r²SCAN predicts that monoclinic Y3Pt4Ge6 [P21/m, no. 11] has a calculated band gap of 0.00 eV.